Calculations on the (111) surface of K2PtBr4 [P4/mmm] (ending in Br over K2PtBr2, from the bulk band edges) with HSE06 hybrid DFT yield a valence band maximum below the vacuum level of 6.5 eV.